adsorbed C6H6 on Rh(100) by detailed balance with unit sticking on optB88-vdW//rev-vdW-DF2 (remark: the same calculation in rev-vdW-DF2 missed its lab check on binding energies) → lg(k_des/s⁻¹) at T = 200 °C -12.3, lg(k_des/s⁻¹) at T = 300 °C -7.2, lg(k_des/s⁻¹) at T = 400 °C -3.7